Computed values

When NiVO4 in C2/c, no. 15 is calculated with PBEsol+SOC, the computed bandgap energy is 0.18 eV.